Q: What does DFT-r2SCAN give for the (311) facet of cobalt digermanide (Cmce) (spin polarization neglected)?
A: The surface formation energy is 1.22 J m-2.